Calculated properties

Crystal & Symmetry & System & Functional & Remark & Result \\
\hline
Ba2PbSrO4 & Cmmm & - & PBEsol & - & theoretical band gap 2.42 eV \\
CsMgSbBr6 & P312 & - & r2SCAN & - & volume 40.0 Å³ per atom \\
SrMgAg$_{2}$ & R$\bar{3}$m & - & PBEsol & - & theoretical band gap 0.00 eV \\
Ca2PI & P-3m1 & - & TASK & - & hole mass (harmonic mean over directions) 0.929 m_e \\
RuO4 & I-42m & at 6 GPa & HSE06+D3 & - & lowest optical phonon at the zone centre (negative if imaginary) 152.4 cm⁻¹ \\
CdI2-type SiS2 & P-3m1 & +1.5% uniaxial strain along [11-20] & r2SCAN+rVV10 & - & energy relative to the unstrained cell 2.440 meV/atom; uniaxial stress, positive in tension 2.863 GPa \\
PtSBr$_{2}$ & P2$_{1}$/m & +2% (100) biaxial strain & rVV10 & without LO-TO splitting & highest zone-center phonon frequency 353 cm⁻¹ \\
MgZn2S2Te & P3m1 & - & mBEEF & - & formation energy -0.96 eV per atom \\
SnGe3Si6 & I-4m2 & - & r2SCAN & - & lattice constant a 3.969 Å; lattice constant c 28.12 Å; density 3.786 g/cm³; mean distance to the nearest neighbour 2.411 Å; shortest distance from Sn to its first shell of neighbours 2.550 Å; longest distance from Sn to its first shell of neighbours 2.550 Å \\
Mg$_{7}$In & Fm$\bar{3}$m & - & PBEsol & without LO-TO splitting & highest zone-center phonon frequency 256 cm⁻¹ \\
anti-K2NiF4-type Ca$_{4}$Sb$_{2}$O & - & at the lattice parameters of Ca$_{4}$Bi$_{2}$O & PBEsol & - & theoretical smallest direct gap 1.145 eV \\
LiCuGa$_{2}$SeS$_{3}$ & Cm & - & TM & doubtful: it includes the strain energy of another functional's geometry & energy of mixing from LiCuGa2Se4 and LiCuGa2S4 in the I-42m structure 3.182 meV/atom \\
ditantalum silicide & P$\bar{3}$m1 & - & r2SCAN & - & volume 17.5 Å³ per atom \\
KRbLaBiSe$_{4}$ & P2/m & - & PBEsol & - & static dielectric constant 24.2 \\
Rb2NbMnF6 & Fm-3m & - & SCAN+rVV10 & - & volume 15.7 Å³ per atom \\
SbAsTeSe$_{2}$ & Cm & - & HSE06+D3(BJ) & - & theoretical band gap 0.76 eV \\
Ba$_{2}$BiI & R$\bar{3}$m & - & HSE06 & doubtful: it includes the strain energy of another functional's geometry & formation energy -1.56 eV per atom \\
WRu$_{3}$In$_{2}$ & P4/mmm & - & PBEsol & - & formation energy 0.04 eV per atom \\
Mg$_{5}$Se$_{3}$Te$_{2}$ & Imm2 & - & PBEsol & - & static dielectric constant 7.7 \\
Rh$_{2}$CdCu$_{3}$ & Cmmm & - & r2SCAN & - & lowest optical phonon at the zone centre (negative if imaginary) 108.1 cm⁻¹ \\
HfNb$_{2}$ & Cmmm & at the lattice parameters of TaNb$_{2}$ & HSE06 & - & theoretical band gap 0.00 eV \\
TaNb$_{4}$ & I4/m & - & HSE06 & - & volume 17.9 Å³ per atom \\
Ti$_{2}$Co & I4/mmm & - & r2SCAN & - & lowest optical phonon at the zone centre (negative if imaginary) 211.4 cm⁻¹ \\
Pd3In2 & I4/mmm & on the lattice of Pd3Al2 & HSE06 & - & theoretical band gap 0.00 eV \\